Calculated properties

Q: What does PBEsol give for chalcopyrite CdSnP₂ (+6.75% shear, axes [001] and [100])?
A: The strain energy per atom is 14.61 meV/atom and the shear stress is 2.769 GPa.

Task: estimate the HSE06 result for HfTiMoNi (F4̄3m).
Answer: minimum optical phonon frequency ω_min at the Γ point (imaginary modes negative) 167.6 cm-1

Task: estimate the AM05 result for LuAu₂AgGa₂ (P3̄m1).
Answer: near-Fermi-level density of states (DOS, window half-width ≈ 0.2 eV) 0.392 states/eV per atom

Task: estimate the PET-OMat-S (machine-learned potential) result for Hf₃TaO (Pm3̄m) (ε_[110] = +3%, uniaxial).
Answer: minimum optical phonon frequency ω_min at the Γ point (imaginary modes negative) 95.46 cm-1

Q: What does vdW-DF-cx give for NaGeSb (P6₃mc) (+2% (0001) biaxial strain)?
A: The strain energy per atom is 3.545 meV/atom and the avg. in-plane stress (+ = tension) is 1.008 GPa.

Q: What does r2SCAN give for BaZn (Pm3̄m)?
A: The near-Fermi-level density of states (DOS, window half-width ≈ 0.2 eV) is 0.758 states/eV per atom and the average vF is 6.250 10⁵ m/s.

Task: estimate the HSE06 result for In3AlP3As (Pmm2).
Answer: average volume per atom 24.9 Å3/atom

Task: estimate the r2SCAN result for Sc₂PdAl₆ (P3̄m1).
Answer: average volume per atom 17.6 Å3/atom

Q: What does MACE-MPA-0 (machine-learned potential) give for Ta₂ZrVN₄ (P4mm) (remark: not the ground state)?
A: The G_VRH is 100.2 GPa, the polycrystalline Young's modulus (Hill) is 270.7 GPa, the elastic stiffness constant C11 is 451.1 GPa, the elastic stiffness constant C12 is 292.6 GPa, the elastic stiffness constant C13 is 204.7 GPa and the elastic stiffness constant C33 is 440.6 GPa.

Task: estimate the r2SCAN+rVV10 result for Ca4Ru3IrGa2Si2 (Fmm2) (remark: doubtful: it includes the strain energy of another functional's geometry).
Answer: heat of formation -0.60 eV/atom

Task: estimate the r2SCAN result for TiWCrC₃ (P3m1) (in the TiWTaC₃ lattice).
Answer: nearest-neighbor distance averaged over all atoms 2.171 Å and ⟨dNN⟩ (Cr site, 6-fold coordination) 2.177 Å

Task: estimate the SevenNet-0 (machine-learned potential) result for TiTaNb₆ (Amm2) (remark: without LO-TO splitting).
Answer: ω_max(Γ) 158 cm-1